DFT results

[HSE06] AcMgON in Pca21, no. 29: computed band gap = 2.13 eV
[r2SCAN] HfNbGe in I4/mmm, no. 139: EFG tensor eigenvalue V_zz for Hf = -16.5 ×10²¹ V/m², electric field gradient asymmetry η at the hafnium nucleus = 0.00, magnitude of the Hf quadrupole coupling constant = 1346 MHz, highest-frequency Hf NQR line = 288 MHz, EFG tensor eigenvalue V_zz for Nb = 2.89 ×10²¹ V/m², electric field gradient asymmetry η at the niobium nucleus = 0.71
[HSE06] Sr2PAt in R-3m, no. 166: computed band gap = 2.35 eV
[r2SCAN] LiSrN in Pnma, no. 62: occupation n_2p per N atom = 4.8, occupied N 2p band centre relative to the VBM = -0.84 eV
[r2SCAN+U] CuZn2WO6 in P1, no. 1: ΔH_f = -1.68 eV atom⁻¹
[r2SCAN] Zr6MnSn2 in P-62m, no. 189: magnetisation μ_0M = 0.16 T, spin polarization P at the Fermi energy = 36 %
[r2SCAN+rVV10] FrK2Sb in Fm-3m, no. 225: ΔH_f = -0.56 eV atom⁻¹
[r2SCAN] Ba2Pd3AgGa4 in P-4m2: occupation n_4s per Ga atom = 1.4, Ga 4s-band center vs. E_F (occupied states) = -6.15 eV, occupation n_4p per Ga atom = 2.2, Ga 4p-band center vs. E_F (occupied states) = -2.49 eV
[r2SCAN+rVV10] CsTlAs in C2/m, no. 12: volume per atom = 37.2 Å³ per atom
[r2SCAN] MgZrZn4 in P6/mmm: ΔH_f = -0.29 eV atom⁻¹
[r2SCAN+U] Ca3MgFe2(CO3)6 in P-1, no. 2: highest spin moment in any atom-centred sphere = 3.49 μ_B
[r2SCAN+U] KSrVF6 in P-31c, no. 163: energy above the convex hull = 70 meV/atom, density = 3.12 g/cc
[r2SCAN] Y3Ga4Al7 in C2/m, no. 12: ε′(633 nm) = -4.6, ε_2 at 633 nm = 32
[r2SCAN] rubidium tellurate (Rb2TeO4) in C2/m, no. 12: ⟨V_Bader⟩(Rb) = 26.4 Å³, ⟨V_Bader⟩(Te) = 13.6 Å³, ⟨V_Bader⟩(O) = 19.8 Å³
[r2SCAN] Mg4CuAu5 in P4/mmm, no. 123: colour parameter L* = 93, CIE a* = 0.00, b* = 2, chroma in the CIE L*a*b* colour space = 2
[r2SCAN+rVV10] InGa2Bi2 in P4/mbm, no. 127: intensity reflection coefficient at 450 nm = 84 %, intensity reflection coefficient at 550 nm = 82 %, intensity reflection coefficient at 633 nm = 82 %, intensity reflection coefficient at 650 nm = 81 %